Simulation summary

Q: What does r2SCAN give for Ag2Pt3Zn [P4/mmm]?
A: The energy of formation is -0.22 eV per atom.